Computed values

crystal & symmetry & system & functional & result \\
\hline
ReWTe4 & - & two-dimensional structure & LDA & electronic density of states near the Fermi level (within about 0.2 eV) 0.326 states/eV per atom \\
MnFe4Pt2Ni3 & #99 & - & PBE & total magnetic moment per atom 1.72 μB per atom \\
1T-hafnium disulfide & #164 & - & PBE+D3(BJ) & electron effective mass 0.55 mₑ \\
MgZnO2 & I-42d & - & rigid-ion Morse (force field) & average volume per atom 11.9 Å^3/atom \\